According to r2SCAN+rVV10, Bi2S5 [P21] has a density of 5.68 g/cm³, an energy above competing phases of 167 meV/atom and a cohesive energy of 3.08 eV/atom. According to r2SCAN, CsCl-type IrGa [Pm-3m] has a density of 15.69 g/cm³, a cohesive energy of 5.41 eV/atom and a states at Fermi level of 0.256 per eV per atom.